Computed values

When TiPdNiAu intermetallic (I4̄m2) is calculated with DFT-PBEsol, the ρ_0λ averaged over transport directions is 14.73 10⁻¹⁶ Ω m², the ρλ figure of merit for basal-plane transport is 16.29 10⁻¹⁶ Ω m², the ρλ along the c-axis is 12.36 10⁻¹⁶ Ω m², the polycrystalline Poisson's ratio ν (Hill average) is 0.329, the longitudinal sound speed in the polycrystalline material is 5.015 km s⁻¹ and the isotropic aggregate V_S is 2.533 km s⁻¹.

We ran DFT-PBEsol on Ca2PtPd (P4/mmm) and found that its ρ_0λ averaged over transport directions is 18.82 10⁻¹⁶ Ω m², its ρλ figure of merit for basal-plane transport is 27.53 10⁻¹⁶ Ω m², its ρλ along the c-axis is 11.53 10⁻¹⁶ Ω m², its polycrystalline Poisson's ratio ν (Hill average) is 0.334, its longitudinal sound speed in the polycrystalline material is 3.732 km s⁻¹ and its isotropic aggregate V_S is 1.864 km s⁻¹.

When NiLi₃ intermetallic (P4/mmm) is calculated with DFT-PBEsol, the ρ_0λ averaged over transport directions is 9.258 10⁻¹⁶ Ω m², the ρλ figure of merit for basal-plane transport is 7.384 10⁻¹⁶ Ω m², the ρλ along the c-axis is 18.80 10⁻¹⁶ Ω m², the polycrystalline Poisson's ratio ν (Hill average) is 0.331, the longitudinal sound speed in the polycrystalline material is 4.465 km s⁻¹ and the isotropic aggregate V_S is 2.245 km s⁻¹.

When ZrPd₃ intermetallic (I4/mmm) is calculated with DFT-PBEsol, the ρ_0λ averaged over transport directions is 16.19 10⁻¹⁶ Ω m², the ρλ figure of merit for basal-plane transport is 16.07 10⁻¹⁶ Ω m², the ρλ along the c-axis is 16.43 10⁻¹⁶ Ω m², the polycrystalline Poisson's ratio ν (Hill average) is 0.319, the longitudinal sound speed in the polycrystalline material is 5.239 km s⁻¹ and the isotropic aggregate V_S is 2.701 km s⁻¹.

When BaPdAgZn intermetallic (R3m) is calculated with DFT-PBEsol, the ρ_0λ averaged over transport directions is 17.38 10⁻¹⁶ Ω m², the ρλ figure of merit for basal-plane transport is 14.39 10⁻¹⁶ Ω m², the ρλ along the c-axis is 29.78 10⁻¹⁶ Ω m², the polycrystalline Poisson's ratio ν (Hill average) is 0.317, the longitudinal sound speed in the polycrystalline material is 3.307 km s⁻¹ and the isotropic aggregate V_S is 1.711 km s⁻¹.

When TaAgNiCu intermetallic (I4̄m2) (constrained to the TaRhNiCu lattice) is calculated with DFT-PBEsol, the ρ_0λ averaged over transport directions is 13.02 10⁻¹⁶ Ω m², the ρλ figure of merit for basal-plane transport is 13.36 10⁻¹⁶ Ω m² and the ρλ along the c-axis is 12.39 10⁻¹⁶ Ω m².

We ran DFT-PBEsol on TaAuAl intermetallic (I4mm) and found that its ρ_0λ averaged over transport directions is 12.54 10⁻¹⁶ Ω m², its ρλ figure of merit for basal-plane transport is 10.64 10⁻¹⁶ Ω m², its ρλ along the c-axis is 19.54 10⁻¹⁶ Ω m², its polycrystalline Poisson's ratio ν (Hill average) is 0.341, its longitudinal sound speed in the polycrystalline material is 4.346 km s⁻¹ and its isotropic aggregate V_S is 2.135 km s⁻¹.

We ran DFT-PBEsol on Mo3In (P4/mmm) and found that its ρ_0λ averaged over transport directions is 14.99 10⁻¹⁶ Ω m², its ρλ figure of merit for basal-plane transport is 13.30 10⁻¹⁶ Ω m², its ρλ along the c-axis is 20.09 10⁻¹⁶ Ω m², its polycrystalline Poisson's ratio ν (Hill average) is 0.319, its longitudinal sound speed in the polycrystalline material is 5.339 km s⁻¹ and its isotropic aggregate V_S is 2.753 km s⁻¹.

We ran DFT-PBEsol on TiZn2Ge (P4/mmm) and found that its ρ_0λ averaged over transport directions is 13.51 10⁻¹⁶ Ω m², its ρλ figure of merit for basal-plane transport is 12.69 10⁻¹⁶ Ω m², its ρλ along the c-axis is 15.51 10⁻¹⁶ Ω m², its polycrystalline Poisson's ratio ν (Hill average) is 0.261, its longitudinal sound speed in the polycrystalline material is 5.375 km s⁻¹ and its isotropic aggregate V_S is 3.057 km s⁻¹.

When BaMg₂Au intermetallic (R3m) is calculated with DFT-PBEsol, the ρ_0λ averaged over transport directions is 15.95 10⁻¹⁶ Ω m², the ρλ figure of merit for basal-plane transport is 13.28 10⁻¹⁶ Ω m², the ρλ along the c-axis is 26.64 10⁻¹⁶ Ω m², the polycrystalline Poisson's ratio ν (Hill average) is 0.314, the longitudinal sound speed in the polycrystalline material is 3.019 km s⁻¹ and the isotropic aggregate V_S is 1.571 km s⁻¹.

We ran DFT-PBEsol on YLa intermetallic (P6̄m2) and found that its ρ_0λ averaged over transport directions is 11.10 10⁻¹⁶ Ω m², its ρλ figure of merit for basal-plane transport is 11.81 10⁻¹⁶ Ω m², its ρλ along the c-axis is 9.904 10⁻¹⁶ Ω m², its polycrystalline Poisson's ratio ν (Hill average) is 0.285, its longitudinal sound speed in the polycrystalline material is 3.146 km s⁻¹ and its isotropic aggregate V_S is 1.724 km s⁻¹.

We ran DFT-PBEsol on yttrium silver carbide (Y₂AgC) (R3̄m) and found that its ρ_0λ averaged over transport directions is 12.94 10⁻¹⁶ Ω m², its ρλ figure of merit for basal-plane transport is 10.77 10⁻¹⁶ Ω m², its ρλ along the c-axis is 21.73 10⁻¹⁶ Ω m², its polycrystalline Poisson's ratio ν (Hill average) is 0.305, its longitudinal sound speed in the polycrystalline material is 4.560 km s⁻¹ and its isotropic aggregate V_S is 2.414 km s⁻¹.

When ZrCuSn intermetallic (P6̄m2) is calculated with DFT-PBEsol, the ρ_0λ averaged over transport directions is 38.88 10⁻¹⁶ Ω m², the ρλ figure of merit for basal-plane transport is 43.69 10⁻¹⁶ Ω m², the ρλ along the c-axis is 31.87 10⁻¹⁶ Ω m², the polycrystalline Poisson's ratio ν (Hill average) is 0.267, the longitudinal sound speed in the polycrystalline material is 5.044 km s⁻¹ and the isotropic aggregate V_S is 2.842 km s⁻¹.

When ZrPt₂ intermetallic (I4/mmm) is calculated with DFT-PBEsol, the ρ_0λ averaged over transport directions is 13.45 10⁻¹⁶ Ω m², the ρλ figure of merit for basal-plane transport is 12.07 10⁻¹⁶ Ω m², the ρλ along the c-axis is 17.45 10⁻¹⁶ Ω m² and the polycrystalline Poisson's ratio ν (Hill average) is 0.397.

When CaY2Cu (P4/mmm) is calculated with DFT-PBEsol, the ρ_0λ averaged over transport directions is 17.72 10⁻¹⁶ Ω m², the ρλ figure of merit for basal-plane transport is 16.79 10⁻¹⁶ Ω m², the ρλ along the c-axis is 19.93 10⁻¹⁶ Ω m², the polycrystalline Poisson's ratio ν (Hill average) is 0.288, the longitudinal sound speed in the polycrystalline material is 4.015 km s⁻¹ and the isotropic aggregate V_S is 2.191 km s⁻¹.

When W₂Cu intermetallic (P3̄m1) is calculated with DFT-PBEsol, the ρ_0λ averaged over transport directions is 9.309 10⁻¹⁶ Ω m², the ρλ figure of merit for basal-plane transport is 10.91 10⁻¹⁶ Ω m², the ρλ along the c-axis is 7.193 10⁻¹⁶ Ω m², the polycrystalline Poisson's ratio ν (Hill average) is 0.362, the longitudinal sound speed in the polycrystalline material is 4.746 km s⁻¹ and the isotropic aggregate V_S is 2.207 km s⁻¹.

We ran DFT-PBEsol on Ta₂RhPd intermetallic (P4/mmm) and found that its ρ_0λ averaged over transport directions is 7.017 10⁻¹⁶ Ω m², its ρλ figure of merit for basal-plane transport is 6.730 10⁻¹⁶ Ω m², its ρλ along the c-axis is 7.671 10⁻¹⁶ Ω m², its polycrystalline Poisson's ratio ν (Hill average) is 0.332, its longitudinal sound speed in the polycrystalline material is 4.895 km s⁻¹ and its isotropic aggregate V_S is 2.453 km s⁻¹.

We ran DFT-PBEsol on ScRhGa intermetallic (P6̄m2) and found that its ρ_0λ averaged over transport directions is 10.76 10⁻¹⁶ Ω m², its ρλ figure of merit for basal-plane transport is 8.609 10⁻¹⁶ Ω m², its ρλ along the c-axis is 21.48 10⁻¹⁶ Ω m², its polycrystalline Poisson's ratio ν (Hill average) is 0.379, its longitudinal sound speed in the polycrystalline material is 4.932 km s⁻¹ and its isotropic aggregate V_S is 2.175 km s⁻¹.

When yttrium indium nitride (Y₂InN) (R3̄m) is calculated with DFT-PBEsol, the ρ_0λ averaged over transport directions is 14.96 10⁻¹⁶ Ω m², the ρλ figure of merit for basal-plane transport is 11.80 10⁻¹⁶ Ω m², the ρλ along the c-axis is 32.22 10⁻¹⁶ Ω m², the polycrystalline Poisson's ratio ν (Hill average) is 0.265, the longitudinal sound speed in the polycrystalline material is 5.025 km s⁻¹ and the isotropic aggregate V_S is 2.843 km s⁻¹.

When NbPt3 (I4/mmm) is calculated with DFT-PBEsol, the ρ_0λ averaged over transport directions is 11.91 10⁻¹⁶ Ω m², the ρλ figure of merit for basal-plane transport is 12.08 10⁻¹⁶ Ω m², the ρλ along the c-axis is 11.59 10⁻¹⁶ Ω m², the polycrystalline Poisson's ratio ν (Hill average) is 0.312, the longitudinal sound speed in the polycrystalline material is 4.940 km s⁻¹ and the isotropic aggregate V_S is 2.584 km s⁻¹.

When NiCuAl₂ intermetallic (P6̄m2) is calculated with DFT-PBEsol, the ρ_0λ averaged over transport directions is 10.18 10⁻¹⁶ Ω m², the ρλ figure of merit for basal-plane transport is 10.48 10⁻¹⁶ Ω m², the ρλ along the c-axis is 9.634 10⁻¹⁶ Ω m², the polycrystalline Poisson's ratio ν (Hill average) is 0.285, the longitudinal sound speed in the polycrystalline material is 6.335 km s⁻¹ and the isotropic aggregate V_S is 3.476 km s⁻¹.

We ran DFT-PBEsol on CaPdCuZn intermetallic (R3m) and found that its ρ_0λ averaged over transport directions is 10.94 10⁻¹⁶ Ω m², its ρλ figure of merit for basal-plane transport is 9.131 10⁻¹⁶ Ω m², its ρλ along the c-axis is 18.14 10⁻¹⁶ Ω m², its polycrystalline Poisson's ratio ν (Hill average) is 0.292, its longitudinal sound speed in the polycrystalline material is 3.947 km s⁻¹ and its isotropic aggregate V_S is 2.140 km s⁻¹.

We ran DFT-PBEsol on BaZn₂GeGa (I4mm) (remark: doubtful) and found that its ρ_0λ averaged over transport directions is 17.39 10⁻¹⁶ Ω m² and its ρλ figure of merit for basal-plane transport is 16.89 10⁻¹⁶ Ω m².

When TaPt₂Ni intermetallic (I4̄m2) is calculated with DFT-PBEsol, the ρ_0λ averaged over transport directions is 15.27 10⁻¹⁶ Ω m², the ρλ figure of merit for basal-plane transport is 16.46 10⁻¹⁶ Ω m², the ρλ along the c-axis is 13.34 10⁻¹⁶ Ω m², the polycrystalline Poisson's ratio ν (Hill average) is 0.324, the longitudinal sound speed in the polycrystalline material is 4.819 km s⁻¹ and the isotropic aggregate V_S is 2.457 km s⁻¹.